## wurtzite AlN [P63mc, hexagonal], Ge_Al-Zn_Al associate, charge +1, spin 1/2, about C1 symmetry, nucleus: Al with 4 N at 1.87 to 1.90 Å, 1.9 Å from the atom with the most spin, the higher in isotropic coupling's size of 2 such
r²SCAN on HSE06 geometries results
remark: the isotropic part lacks core polarization
a_iso(²⁷Al): -21.6 MHz
²⁷Al anisotropic hyperfine constant b (A∥ = a + 2b): 0.68 MHz